Simulation summary

According to r2SCAN+rVV10, a free-standing (110) film of 8 cation layers cut from polar orthorhombic (Pca21) HfO2 (polar axis c, with 4 H2O taken up on each face per 36 Å² cell) (remark: not checked against measurements; some molecules are loosely bound and turn easily; sensitive to the arrangement of H; the k-mesh can miss a band edge) has an ionisation energy (mean of both faces) of 6.79 eV, an electron affinity (mean of both faces) of 1.72 eV and a calculated band gap (counting any surface states) of 5.07 eV.

According to one-shot HSE06 on r2SCAN+rVV10 orbitals and geometries, an unsupported (011) nanosheet comprising 8 cationic layers of m-ZrO2 (P21/c) (in-plane cell optimized, areas taken as A0 (as cut), no surface passivation) (remark: not checked against measurements; the k-mesh can miss a band edge) has an ionisation energy (mean of both faces) of 7.23 eV, an electron affinity (mean of both faces) of 1.77 eV and a calculated band gap (counting any surface states) of 5.46 eV.